According to r2SCAN+D3(BJ), Ga substituting for Nb (next to 3 S and 3 Se) in Nb2Sn2S7Se (P3m1) (1 in 6) has a substitution energy E_sub of 1.92 eV.

According to TM, Te substituting for P (site 3 of 3) in In5GaP3As3 (Pmm2) (1 in 6) (remark: doubtful: it includes the strain energy of another functional's geometry) has a substitution energy E_sub of 0.65 eV.

At the GGA-PBEsol level, Pd substituting for Pt in SrPtZn (Pnma) (1 in 8) shows a substitution energy E_sub of 0.42 eV.

According to rev-vdW-DF2, Bi substituting for Mg in Mg2Pb3S5 (C2/m) (1 in 6) (remark: doubtful: it includes the strain energy of another functional's geometry) has a substitution energy E_sub of 2.66 eV.

According to GGA-PBEsol, cobalt replacing copper (site 2 of 2) in BaCu₃O₄ (#65) (site fraction 1/12) (remark: doubtful) has a substitution energy E_sub of -0.34 eV.

At the r2SCAN+rVV10 level, tin replacing antimony in Ga₄GeSb₂Te (#121) (site fraction 1/10) (remark: doubtful) shows a substitution energy E_sub of 0.78 eV.

At the BLYP+D3 level, arsenic replacing silicon in RbAu₃Si (#146) (site fraction 1/7) (remark: doubtful: it includes the strain energy of another functional's geometry) shows a substitution energy E_sub of 0.53 eV.

At the MACE-MPA-0 (machine-learned potential) level, sulfur replacing boron in ZrFe₃B₂ (#191) (site fraction 1/12) (remark: doubtful: it relaxed to a cell whose proportions differ from the given one's by over 8%) shows a substitution energy E_sub of 0.36 eV.

According to GGA-PBEsol, vanadium replacing aluminum (11-fold site) in Pt₂Al₃ (#164) (site fraction 1/27) has a substitution energy E_sub of 1.85 eV.

According to N12, lithium replacing silver (site 1 of 3) in Ag₂Cu (#164) (site fraction 1/24) (remark: doubtful: it includes the strain energy of another functional's geometry) has a substitution energy E_sub of -0.36 eV.

At the GGA-PBEsol level, Ru substituting for Co (next to 2 Co and 10 Cu) in Co2PtCu5 (Cmmm) (1 in 8) shows a substitution energy E_sub of 0.49 eV.

At the r²SCAN level, Rh substituting for Si in orthorhombic BeSiN2 (Pna21) (1 in 8) shows a substitution energy E_sub of 7.48 eV.

At the r²SCAN level, Ni substituting for Rh in VRh (P4/mmm) (1 in 16) shows a substitution energy E_sub of 0.44 eV.

According to TPSS, antimony replacing arsenic (next to 3 Hf and 3 Y) in Y₅Hf₃As₈ (#166) (site fraction 1/16) (remark: doubtful: it includes the strain energy of another functional's geometry) has a substitution energy E_sub of 1.15 eV.

At the HSE level, boron replacing carbon (next to 6 Ti) in Ti₂Mo₂C₃ (#166) (site fraction 1/12) (remark: doubtful: it includes the strain energy of another functional's geometry) shows a substitution energy E_sub of 1.32 eV.

At the MS-B86bl level, antimony replacing selenium (next to 3 Cd and 1 Hg) in Cd₃HgSe₂Te₂ (#6) (site fraction 1/8) (remark: doubtful: it includes the strain energy of another functional's geometry) shows a substitution energy E_sub of 1.60 eV.

At the r²SCAN level, Au substituting for Ag in Ag2SiTe3 (Cm) (1 in 12) shows a substitution energy E_sub of 0.31 eV.

At the MACE-MPA-0 (machine-learned potential) level, gallium replacing tin in Pd₆SnBi₂ (#8) (site fraction 1/4) shows a substitution energy E_sub of 0.10 eV.

At the LDA level, germanium replacing carbon (site 3 of 3) in Sn₃Si₄C₃ (#1) (site fraction 1/9) (remark: doubtful: it includes the strain energy of another functional's geometry) shows a substitution energy E_sub of -0.40 eV.

According to PET-OMat-S (machine-learned potential), silicon replacing gallium in In₃GaNAs₃ (#1) (site fraction 1/4) has a substitution energy E_sub of 0.20 eV.

According to HSE, zinc replacing gallium (site 4 of 4) in Ga₄Al₂P₃Sb₃ (#156) (site fraction 1/12) (remark: doubtful: it includes the strain energy of another functional's geometry) has a substitution energy E_sub of 0.34 eV.

According to BEEF-vdW, Ga substituting for Zn in Cd3ZnS3Se (Cm) (1 in 4) (remark: doubtful: it includes the strain energy of another functional's geometry) has a substitution energy E_sub of 0.95 eV.

According to r2SCAN+D3(BJ)-ATM, gold replacing mercury in HgZn₂S₂Se (#156) (site fraction 1/4) has a substitution energy E_sub of 1.17 eV.

At the PET-OMAD-S (machine-learned potential) level, Pb substituting for Al (next to 6 Al, 3 Co, 4 Ir and 1 Pt) in Ir2Co2PtAl5 (P-1) (1 in 15) shows a substitution energy E_sub of 3.81 eV.